Computed values

When Hf(OtBu)4 adsorbed on Ru(0001), with a full layer of H in fcc hollows (coverage 0.63 per nm², intact) is calculated with r²SCAN+rVV10, the closest-contact distance between adsorbate H and surface Ru atoms not bonded to each other is 3.21 Å.